Computed values

Task: estimate the r²SCAN+rVV10 result for CdPaI2F6 (No. 65).
Answer: average Bader volume per Cd atom 16.8 Å³, average Bader volume per Pa atom 15.9 Å³, average Bader volume per I atom 40.9 Å³ and average Bader volume per F atom 17.2 Å³

Q: What does r²SCAN+rVV10 give for C11H13NO2 (No. 5)?
A: The average Bader volume per C atom is 9.2 Å³, the average Bader volume per H atom is 5.7 Å³, the average Bader volume per O atom is 16.0 Å³ and the average Bader volume per N atom is 14.6 Å³.

Q: What does r2SCAN meta-GGA give for Cs2CrH5 (No. 123)?
A: The average Bader volume per Cs atom is 36.9 Å³, the average Bader volume per Cr atom is 11.7 Å³ and the average Bader volume per H atom is 12.1 Å³.

Q: What does r2SCAN meta-GGA give for Na2ZrGeO5 (No. 14)?
A: The average Bader volume per Na atom is 8.8 Å³, the average Bader volume per Zr atom is 10.1 Å³, the average Bader volume per Ge atom is 8.1 Å³ and the average Bader volume per O atom is 16.6 Å³.

Q: What does r2SCAN meta-GGA give for Ba2BN2H (No. 62)?
A: The average Bader volume per Ba atom is 26.8 Å³, the average Bader volume per B atom is 3.9 Å³, the average Bader volume per N atom is 22.8 Å³ and the average Bader volume per H atom is 14.6 Å³.

Task: estimate the r2SCAN meta-GGA result for WPd5Pt6 (No. 71).
Answer: average Bader volume per W atom 12.4 Å³, average Bader volume per Pd atom 14.1 Å³ and average Bader volume per Pt atom 16.3 Å³

Task: estimate the r²SCAN+rVV10 result for Tl2SrCuBr5 (No. 36).
Answer: average Bader volume per Tl atom 30.4 Å³, average Bader volume per Sr atom 19.1 Å³, average Bader volume per Cu atom 15.8 Å³ and average Bader volume per Br atom 36.4 Å³

Q: What does r²SCAN+rVV10 give for Ba2Pt4BiSb3 (No. 115)?
A: The average Bader volume per Ba atom is 25.2 Å³, the average Bader volume per Pt atom is 25.2 Å³, the average Bader volume per Bi atom is 23.8 Å³ and the average Bader volume per Sb atom is 23.0 Å³.

Task: estimate the r2SCAN meta-GGA result for RbKZnSn (No. 11).
Answer: average Bader volume per Rb atom 33.5 Å³, average Bader volume per K atom 26.2 Å³, average Bader volume per Zn atom 32.8 Å³ and average Bader volume per Sn atom 57.0 Å³

Task: estimate the r²SCAN+rVV10 result for CH7F5N6O2S (No. 2).
Answer: average Bader volume per C atom 4.0 Å³, average Bader volume per H atom 2.9 Å³, average Bader volume per O atom 14.8 Å³, average Bader volume per N atom 12.9 Å³, average Bader volume per S atom 3.5 Å³ and average Bader volume per F atom 13.5 Å³

Task: estimate the r²SCAN+U result for FeTaO4 (No. 30).
Answer: average Bader volume per Fe atom 7.7 Å³, average Bader volume per Ta atom 9.0 Å³ and average Bader volume per O atom 12.2 Å³

Q: What does r2SCAN meta-GGA give for Hf4AlSnN2 (No. 187)?
A: The average Bader volume per Hf atom is 14.4 Å³, the average Bader volume per Al atom is 22.1 Å³, the average Bader volume per Sn atom is 25.3 Å³ and the average Bader volume per N atom is 11.9 Å³.